BaOs4Sb12 in Im-3 by DFT (r2SCAN) => magnetic moment 0.0 μ_B/atom
W17MoSe36 in P-6m2, No. 187 by HSE06+D3 => magnetic moment 0.0 μ_B/atom
Mg4TeSe2S in P-4m2, No. 115 by r2SCAN+rVV10 => magnetic moment 0.0 μ_B/atom
BaPd5As2 in Immm by DFT (r2SCAN) => magnetic moment 0.0 μ_B/atom
BaSc2F8 in C2/m, No. 12 by DFT (r2SCAN) => magnetic moment 0.0 μ_B/atom
ErPtP in P-6m2, No. 187 by DFT (r2SCAN) (remark: 4f moments left out) => magnetic moment 0.0 μ_B/atom
rocksalt strontium oxide in Fm-3m, No. 225 by vdW-DF-cx => magnetic moment 0.0 μ_B/atom
Sc5Pd4Si6 in Immm by DFT (r2SCAN) => magnetic moment 0.0 μ_B/atom
In2TeS2 in I41md, No. 109 by DFT (r2SCAN) => magnetic moment 0.0 μ_B/atom
VIn17Al18P36 in Pm, No. 6 by DFT-PBEsol (remark: the magnetic order is undecided) => magnetic moment 0.0 μ_B/atom
NaTaO3 in C2/m by r2SCAN+rVV10 => magnetic moment 0.0 μ_B/atom
LiMg3VO5 in Cm, No. 8 by r2SCAN+U+rVV10 => magnetic moment 0.0 μ_B/atom